Computed values

monoclinic Ge3SCl4 (Cc, no. 9) | r2SCAN+rVV10 | mean Bader basin volume (Ge): 20.7 Å³ | mean Bader basin volume (S): 29.1 Å³ | mean Bader basin volume (Cl): 29.8 Å³
tetragonal Ag4Au4Te (I4/mmm, no. 139) | r²SCAN | plasma frequency: 5.40 eV | rms Fermi velocity: 8.48 ×10⁵ m/s | resistivity times mean free path: 15.0 ×10⁻¹⁶ Ω m² | lowest plasma frequency: 4.95 eV | highest plasma frequency: 5.62 eV | resistivity times mean free path along best axis: 14.2 ×10⁻¹⁶ Ω m²
cubic RbAg3HfSe4 (P-43m, no. 215) | HSE | calculated least direct gap: 2.88 eV | calculated band gap with spin-orbit coupling: 2.07 eV | calculated least direct gap with spin-orbit coupling: 2.85 eV
Ba2VN3 (Cmce) | r²SCAN | field gradient Vzz (V): 2.75 ×10²¹ V/m² | field gradient's asymmetry (V): 0.56 | quadrupole coupling size (V): 3.46 MHz | highest NQR line (V): 0.716 MHz